First-principles data

[PBEsol] TiRh3 (Pm-3m), +1.5% uniaxial strain along [111]: lowest ω_opt(Γ) (< 0 if imaginary) = 167.3 cm-1
[PBEsol] In2GaP3 (P3m1), biaxially strained by -1.5% in the (0001) plane: lowest ω_opt(Γ) (< 0 if imaginary) = 46.44 cm-1, directionally averaged lattice thermal conductivity κ_L at 300 K = 32.70 W/m-K, phonon thermal conductivity κ_ph in the plane normal to c at 300 K = 33.45 W/m-K, lattice thermal conductivity parallel to c (300 K) = 31.21 W/m-K, directionally averaged lattice thermal conductivity at 300 K without isotope scattering = 33.36 W/m-K
[r²SCAN] Ca2Ir3As (R-3m): lowest ω_opt(Γ) (< 0 if imaginary) = -30.17 cm-1
[SevenNet-l3i5 (machine-learned potential)] HfMoGe (Pnma), [010] axis strained uniaxially by +1%: lowest ω_opt(Γ) (< 0 if imaginary) = 69.12 cm-1
[PBEsol] CsAgBr2 (R-3m), at the lattice parameters of RbAgBr2: lowest ω_opt(Γ) (< 0 if imaginary) = 61.30 cm-1, ε_∞ (isotropic average) = 4.194, mean long-wavelength refractive index = 2.048, birefringence (n_e − n_o) = -0.096
[r²SCAN] Cs2Te (Fm-3m): lowest ω_opt(Γ) (< 0 if imaginary) = 52.85 cm-1
[r²SCAN+D3(BJ)] HfPt2Se6 (P-3m1), under 8 GPa: lowest ω_opt(Γ) (< 0 if imaginary) = 40.97 cm-1
[PBEsol] ZnIn2SnN4 (I-4): lowest ω_opt(Γ) (< 0 if imaginary) = 124.0 cm-1
[PET-MAD-S 1.6 (machine-learned potential)] In5Al3P8 (R3m): lowest ω_opt(Γ) (< 0 if imaginary) = 31.36 cm-1, directionally averaged lattice thermal conductivity κ_L at 300 K = 26.75 W/m-K, phonon thermal conductivity κ_ph in the plane normal to c at 300 K = 32.58 W/m-K, lattice thermal conductivity parallel to c (300 K) = 15.09 W/m-K, directionally averaged lattice thermal conductivity at 300 K without isotope scattering = 26.84 W/m-K
[PBEsol] LiCa2AsO (P4/mmm): lowest ω_opt(Γ) (< 0 if imaginary) = 108.0 cm-1
[r²SCAN+D3(BJ)] β-oxalic acid, under 3 GPa: lowest ω_opt(Γ) (< 0 if imaginary) = 103.1 cm-1
[PET-MAD-S 1.6 (machine-learned potential)] MoRhCu2 (P4/mmm): lowest ω_opt(Γ) (< 0 if imaginary) = 108.0 cm-1
[PET-MAD-S 1.6 (machine-learned potential)] SrCaAu2Zn (Imm2), [001] axis strained uniaxially by -1%: lowest ω_opt(Γ) (< 0 if imaginary) = 54.89 cm-1
[PBEsol] Mg3Hf2TiIr3Al3 (Imm2), biaxially strained by -0.75% in the (001) plane: lowest ω_opt(Γ) (< 0 if imaginary) = 84.30 cm-1
[r²SCAN] ZnScAsSe (R3m): lowest ω_opt(Γ) (< 0 if imaginary) = 44.07 cm-1
[HSE06] Mg2CdAu3Zn2 (Immm): lowest ω_opt(Γ) (< 0 if imaginary) = 39.59 cm-1